DFT results

## orthorhombic HfNbTi2O8 (Pmmm, orthorhombic)
GGA-PBE results
largest spin moment on one atom: 0.171 μB